InSn₃Sb (1 0 0) (space group C2/m, no. 12) by r²SCAN+rVV10 → surface energy γ 0.66 J m⁻²
Na₂Mg₃Pb₂ (space group Ibam, no. 72) by DFT (r2SCAN) → E_form -0.19 eV atom⁻¹
cesium auride (space group P2₁3, no. 198) by hybrid DFT (HSE06) → theoretical energy gap 2.61 eV [experimental value: CsAu (CsCl type, Pm-3m): optical gap = 2.6 eV (298 K)]
Pt₂MoO₇ (space group P1̄, no. 2) by hybrid DFT (HSE06) → theoretical energy gap 1.58 eV
Bi₂CoO₅ (space group Cmc2₁, no. 36) by r²SCAN+U+rVV10 → largest site-resolved magnetic moment 2.87 μB, μ_0M_s 0.00 T, energy by which FM order is favored over the best competing order -252 meV per magnetic atom
MgCo₂Be₈Si (space group P4̄m2, no. 115) by DFT (r2SCAN) → ρ 3.82 g cm⁻³, formation energy with respect to competing phases 40 meV/atom, atomisation energy per atom 4.03 eV atom⁻¹, N(EF) 0.03 per eV per atom
TiGe (space group Cmcm, no. 63) by DFT (r2SCAN) → cell volume per atom 16.0 Å3/atom
Ta₃N₂ (space group I4/mmm, no. 139) by DFT (r2SCAN) → cell volume per atom 12.2 Å3/atom
TaNb₂Se₅ (space group P2₁/m, no. 11) by PET-OMat, harmonic, on a structure that the potential relaxed and DFT didn't → lowest zone-center optical phonon frequency (MLIP, imaginary shown as negative) 37 1/cm, maximum phonon frequency at Γ from a machine-learned interatomic potential (no NAC) 298 1/cm, phonon ω_min over cell-doubling q (ML potential, < 0 if imaginary) 23 1/cm, MLIP minimum phonon frequency ω_min (negative if imaginary, otherwise 0) 0 1/cm, upper limit of the phonon spectrum predicted by an ML potential 298 1/cm, MLIP-predicted mean phonon wavenumber 171 1/cm
RbNa(NO₃)₂ (space group I4̄2d, no. 122) by derived from DFT (r²SCAN) → Eg (r2SCAN starting point of G0W0) 3.95 eV
Ti₁₅VO₂₄ (space group P1, no. 1) by r²SCAN+U → modulus of rigidity (G) 74 GPa, tensile modulus 198 GPa
LuVGe (space group I4/mmm, no. 139), double counting: fixed, bands: r2scan, kelvin: 600 by r²SCAN+DMFT at 600 K with a fixed double counting, paramagnetic → paramagnetic DMFT band gap 0.0 eV, ratio of the DMFT effective mass to the band mass 1.20, electronic specific heat coefficient γ per formula unit from dynamical mean-field theory 9.5 mJ/(mol K²), largest long-lived local moment along one axis in paramagnetic DMFT 0.30 μB, maximum instantaneous local moment along a single axis (DMFT) 1.87 μB